First-principles data

According to HSE, a chlorine–niobium defect pair (Cl_O–Nb_Zr) in monoclinic zirconia (P2_1/c) (charge 0, spin 1, on the O site with 3 Zr at a mean 2.09 Å, about C1 symmetry, nucleus: O with 2 Zr at 2.04 to 2.08 Å and 1 Nb at 2.16 Å, 2.16 Å from the atom with the most spin) has a principal ¹⁷O hyperfine value (smallest in size) of -0.36 MHz, a principal ¹⁷O hyperfine value (middle in size) of 2.48 MHz, a principal ¹⁷O hyperfine value (largest in size) of 5.18 MHz and a core-polarization part of the isotropic ¹⁷O hyperfine coupling of 0.86 MHz. At the HSE level, a lanthanum–sulfur defect pair (La_Hf–S_O) in monoclinic hafnium oxide (charge 0, spin 1/2, on the O site with 3 Hf at a mean 2.08 Å, about C1 symmetry, nucleus: O with 3 Hf at 2.06 to 2.24 Å and 1 S at 2.32 Å, 2.32 Å from the atom with the most spin) (remark: this charge is never the stable one) shows a principal ¹⁷O hyperfine value (smallest in size) of -8.66 MHz, a principal ¹⁷O hyperfine value (middle in size) of -9.52 MHz, a principal ¹⁷O hyperfine value (largest in size) of -159 MHz and a core-polarization part of the isotropic ¹⁷O hyperfine coupling of 42.9 MHz. At the HSE level, a zinc–vacancy defect pair (Zn_Al–V_Al) in alpha-alumina (R-3c) (charge -1, spin 3/2, about C1 symmetry, nucleus: O with 3 Al at 1.82 to 2.01 Å and 1 Zn at 2.13 Å, 5.6 Å from the atom with the most spin) (remark: the ground state is unsure) shows a principal ¹⁷O hyperfine value (smallest in size) of -2.60 MHz, a principal ¹⁷O hyperfine value (middle in size) of -2.70 MHz, a principal ¹⁷O hyperfine value (largest in size) of -20.0 MHz and a core-polarization part of the isotropic ¹⁷O hyperfine coupling of 4.72 MHz.